* Rh₆CoCuGa₈ (space group I4/mmm): r²SCAN electronic density of states near the Fermi level (within about 0.4 eV) 0.355 states/eV per atom, spin polarization P close to the Fermi level -4.49 %, largest on-site spin moment 1.189 μB, energy of mixing ΔE_mix (reference states: Rh₃CoGa₄ and Rh₃CuGa₄, both in space group P4/mmm) 10.11 meV per atom
* Mg₃Y₃AuCu₂ (space group P31m), V_{Cu}× defect, supercell of 27 atoms: GGA-PBEsol electronic density of states near the Fermi level (within about 0.4 eV) 0.828 states/eV per atom
* Sc₄SnN₂S (space group P-6m2), N_{S}× defect, supercell of 32 atoms: LDA electronic density of states near the Fermi level (within about 0.4 eV) 0.345 states/eV per atom
* ThRuSi3 (space group I4mm), neutral Si vacancy (5-fold site), 25-atom cell: HSEsol electronic density of states near the Fermi level (within about 0.4 eV) 0.246 states/eV per atom